Computed values

formula  symmetry  system  theory  zero phonon line (hole capture at charge 0) [eV]  relaxation energy (hole capture at charge 0) [eV]  mean phonon energy (hole capture at charge 0) [meV]  lower bound on the Huang Rhys factor (hole capture at charge 0)  classical barrier to nonradiative capture (hole capture at charge 0) [eV]  emission peak if radiative (hole capture at charge 0) [eV]
BaSb$_2$O$_6$  #162  substitutional tungsten on the antimony site (WSb)  r2SCAN with HSE06 band edges  3.65  0.84  73  11.5  2.36  2.81